Calculated properties

PBE run on InGa3Al2N6 (space group P3m1, trigonal), -1.2% equibiaxial strain in (0001) finished: hole mass (harmonic mean over directions) = 0.596 m_e, energy relative to the unstrained cell = 4.177 meV/atom, mean in-plane stress, positive in tension = -4.573 GPa
PBE run on HfTiS4 (space group I41/amd) finished: hole mass (harmonic mean over directions) = 0.954 m_e
PBEsol run on NaLi7O4 (space group Cm), +1% biaxial strain in the (010) plane, other dimensions held (remark: doubtful) finished: hole mass (harmonic mean over directions) = 2.373 m_e
r2SCAN+D3(BJ) run on InPS2Te2 (space group C2, monoclinic), -2% equibiaxial strain in (001) (remark: doubtful) finished: hole mass (harmonic mean over directions) = 0.691 m_e
r2SCAN run on Zn6SeTe5 (space group P3m1, trigonal), under uniaxial strain of +2% in the [1-100] direction finished: hole mass (harmonic mean over directions) = 0.288 m_e
PBE run on Sc2InGa3N6 (space group Cm, monoclinic) (remark: doubtful) finished: hole mass (harmonic mean over directions) = 0.683 m_e
MS2 run on ScPb2NbO6 (space group Amm2, orthorhombic), -1.5% equibiaxial strain in (001) finished: hole mass (harmonic mean over directions) = 0.554 m_e, energy relative to the unstrained cell = 5.478 meV/atom, mean in-plane stress, positive in tension = -4.015 GPa
PBE run on smithsonite (ZnCO3) (space group R-3c) finished: hole mass (harmonic mean over directions) = 1.757 m_e
PBE run on Rb2SnF6 (space group P-3), +1.8% shear strain between [0001] and [1-100] (remark: doubtful) finished: hole mass (harmonic mean over directions) = 8.617 m_e
PBEsol run on InYAl2N4 (space group P3m1, trigonal) finished: hole mass (harmonic mean over directions) = 0.648 m_e
PBEsol run on MgCdZnSe3 (space group P3m1, trigonal), keeping the MgCdZnS3 lattice finished: hole mass (harmonic mean over directions) = 0.309 m_e
LDA run on anatase HfO2, +1% (001) biaxial strain, out-of-plane dimension fixed (remark: doubtful) finished: hole mass (harmonic mean over directions) = 1.063 m_e
mBJ run on La2YAl3O9 (space group Cmmm, orthorhombic), +3% equibiaxial strain in (001) (remark: doubtful) finished: hole mass (harmonic mean over directions) = 1.043 m_e
LDA run on ZnSn3O4 (space group P4mm) finished: hole mass (harmonic mean over directions) = 0.971 m_e
LDA run on InGa2AlO6 (space group R3, rhombohedral), under uniaxial strain of -1.5% in the [1-100] direction (remark: doubtful) finished: hole mass (harmonic mean over directions) = 1.458 m_e
PBE+D3 run on CdPb3O4 (space group P4mm, tetragonal) finished: hole mass (harmonic mean over directions) = 0.933 m_e